First-principles data

* intermetallic Pt3Ag2 (space group I4/mmm): EAM (force field) elastic tensor component C44 53.55 GPa, ν (Hill average) 0.359, longitudinal sound speed in the polycrystalline material 3.578 km/s, shear sound speed (polycrystalline) 1.679 km/s, Debye temperature from elastic wave velocities 224.9 K
* intermetallic MgLa2Zn (space group P4/mmm): MACE-MPA-0 (machine-learned potential) elastic tensor component C44 32.59 GPa, ν (Hill average) 0.275, longitudinal sound speed in the polycrystalline material 3.558 km/s, shear sound speed (polycrystalline) 1.983 km/s, Debye temperature from elastic wave velocities 214.4 K